Calculated properties

At the r2SCAN+rVV10 level, KTbTeSe [No. 160] shows a minimum terbium–selenium bond distance d_min of 2.91 Å, a minimum terbium–tellurium bond distance d_min of 3.08 Å and a minimum potassium–selenium bond distance d_min of 3.31 Å.
According to r2SCAN meta-GGA, Th₂Cu₄GaSi₃ (thorium copper gallium silicide) [No. 115] has a minimum copper–silicon bond distance d_min of 2.36 Å, a minimum copper–gallium bond distance d_min of 2.44 Å and a minimum thorium–silicon bond distance d_min of 3.13 Å.
At the r2SCAN meta-GGA level, Ir₂FeSi (iridium iron silicide) [No. 63] shows a minimum iridium–silicon bond distance d_min of 2.40 Å and a minimum iridium–iron bond distance d_min of 2.66 Å.
At the r2SCAN meta-GGA level, LaNi₆Zn₆ intermetallic [No. 71] shows a minimum nickel–zinc bond distance d_min of 2.44 Å, a shortest Ni–Ni bond length of 2.46 Å, a shortest Zn–Zn bond length of 2.52 Å and a minimum lanthanum–zinc bond distance d_min of 2.89 Å.
At the r2SCAN meta-GGA level, AcTl3 [Pm-3m] shows a minimum actinium–thallium bond distance d_min of 3.52 Å.
According to r2SCAN meta-GGA, AgHfTeO₆ [No. 15] has a minimum tellurium–oxygen bond distance d_min of 1.90 Å, a minimum hafnium–oxygen bond distance d_min of 2.03 Å and a minimum silver–oxygen bond distance d_min of 2.16 Å.
According to r2SCAN+U, K3Cu2HgF9 [C2] has a minimum copper–fluorine bond distance d_min of 1.89 Å, a minimum mercury–fluorine bond distance d_min of 2.22 Å and a minimum potassium–fluorine bond distance d_min of 2.64 Å.
At the r2SCAN meta-GGA level, Ni₂Pt₅Cu₂ intermetallic [No. 12] shows a minimum nickel–platinum bond distance d_min of 2.63 Å, a minimum platinum–copper bond distance d_min of 2.66 Å and a shortest Pt–Pt bond length of 2.66 Å.
At the r2SCAN meta-GGA level, CoRhPt intermetallic [No. 107] shows a minimum cobalt–rhodium bond distance d_min of 2.55 Å and a minimum cobalt–platinum bond distance d_min of 2.64 Å.
According to r2SCAN+rVV10, C₂₄H₃₆N₂O₆S₂ [No. 2] has a minimum hydrogen–nitrogen bond distance d_min of 1.03 Å, a minimum carbon–hydrogen bond distance d_min of 1.08 Å, a shortest C–C bond length of 1.36 Å and a minimum oxygen–sulfur bond distance d_min of 1.46 Å.
According to r2SCAN meta-GGA, SrTiIr₂Al intermetallic [No. 119] has a minimum iridium–aluminum bond distance d_min of 2.55 Å, a minimum titanium–iridium bond distance d_min of 2.55 Å and a minimum strontium–iridium bond distance d_min of 3.24 Å.
At the r2SCAN meta-GGA level, Ti₂VSb (titanium vanadium antimonide) [No. 131] shows a shortest Ti–Ti bond length of 2.54 Å, a shortest V–V bond length of 2.59 Å and a minimum titanium–antimony bond distance d_min of 2.87 Å.
At the r2SCAN+U level, K₂PuBr₅ (potassium plutonium bromide) [No. 62] shows a minimum plutonium–bromine bond distance d_min of 2.91 Å and a minimum potassium–bromine bond distance d_min of 3.33 Å.
At the r2SCAN+rVV10 level, Ag₅TeSe₂ [No. 139] shows a minimum silver–selenium bond distance d_min of 2.58 Å and a minimum silver–tellurium bond distance d_min of 3.04 Å.
At the r2SCAN meta-GGA level, Mg₂Ir₃Si (magnesium iridium silicide) [No. 65] shows a minimum iridium–silicon bond distance d_min of 2.46 Å and a minimum magnesium–iridium bond distance d_min of 2.65 Å.
According to r2SCAN meta-GGA, Y₃Zr₃NiTe₂ (yttrium zirconium nickel telluride) [No. 189] has a minimum zirconium–nickel bond distance d_min of 2.66 Å and a minimum yttrium–tellurium bond distance d_min of 3.14 Å.